DFT results

r2SCAN+rVV10 gives the etch step (*CH2)2(*O)SiF + HF(g) + HF(g) → (*CH2)(*O)SiF2 + *CH3 + HF(g) (HF breaking the Si-C back bond, with a second HF as the proton's relay; CH2 in place of two of the site's O neighbours) on hydroxylated α-cristobalite SiO2(101) with 4.9 single silanols per nm² (surface unit cell of 1.63 nm²) a r(Si-F) at the TS, bond formed of 1.91 Å, a r(F-H) at the TS, bond formed of 1.06 Å, a r(C-H) at the TS, bond formed of 1.26 Å, a F-H distance at the transition state, a bond that the reaction breaks, shorter of two of 1.25 Å, a r‡(F-H), longer of two cleaved bonds of 1.34 Å and a r(Si-C) at the TS, bond broken of 1.98 Å.
r2SCAN+rVV10 predicts that the etch step (*Si)3SiCl + HF(g) → (*Si)3SiF + HCl(g) (HF replacing Cl) on Cl-Si(111) surface with each top Si atom singly terminated (1.15 nm² supercell) has a Si-F distance at the transition state (a bond that the reaction forms) of 1.91 Å, a Cl-H distance at the transition state (a bond that the reaction forms) of 1.49 Å, a scissile F–H bond length in the transition structure of 1.18 Å, a scissile Si–Cl bond length in the transition structure of 2.49 Å and a TS imaginary frequency (lower bound) of 487 cm-1.
r2SCAN+rVV10 predicts that the etch step (*N)3Si(NH2) + HF(g) → (*N)2SiF(NH2) + *NH (HF breaking the Si-N back bond) on amorphous Si3N4 with 4.3 NH2 and 4.3 NH per nm² (at the Si that starts bonded to N at 1.72, N at 1.75, N at 1.77 and N at 1.77 Å, whose 1.77 Å bond breaks, 1.16 nm² cell) (remark: one patch of a glass that a learned potential made; one site of one small amorphous model; the saddle covers only a later part of the step; the surface is metastable, as it has a lower form) has a Si-F distance at the transition state (a bond that the reaction forms) of 2.36 Å, a N-H distance at the transition state (a bond that the reaction forms) of 1.05 Å, a scissile F–H bond length in the transition structure of 1.71 Å and a scissile Si–N bond length in the transition structure of 1.90 Å.
r2SCAN+rVV10 predicts that the etch step (*Ge)(*GeH)(*Si)SiF + HF(g) → (*Ge)(*GeH)SiF2 + *SiH (HF breaking the Si-Si back bond) on Si0.5Ge0.5(100)-2×1 with one H saturating the dangling bond of each dimer atom (reacting Si initially bonded to F (1.61 Å), Si (2.36 Å), Ge (2.40 Å) and Ge (2.46 Å), breaking the 2.36 Å bond, cell area 1.22 nm²) (remark: one random arrangement of the alloy) has a Si-F distance at the transition state (a bond that the reaction forms) of 1.96 Å, a Si-H distance at the transition state (a bond that the reaction forms) of 1.73 Å, a scissile F–H bond length in the transition structure of 1.24 Å, a scissile Si–Si bond length in the transition-state geometry of 2.68 Å and a TS imaginary frequency (lower bound) of 914 cm-1.
r2SCAN+rVV10 predicts that the etch step (*C)3SiH + HF(g) → (*C)3SiF + H2(g) (HF replacing H) on 4H-SiC(0001):H (1 H per top Si) (0.98 nm² supercell) (remark: on the hexagonally stacked one of this polytype's two terraces) has a Si-F distance at the transition state (a bond that the reaction forms) of 2.09 Å, a H-H distance at the transition state (a bond that the reaction forms) of 0.91 Å, a scissile F–H bond length in the transition structure of 1.24 Å, a scissile Si–H bond length in the transition structure of 1.74 Å and a TS imaginary frequency (lower bound) of 866 cm-1.